- Sn2TiPbO6 (space group P4mm): RS-DDH computed minimum direct band gap 3.307 eV
- C3H6MoN2O6 (space group P21/m): GW (G₀W₀@r2SCAN) computed minimum direct band gap 5.506 eV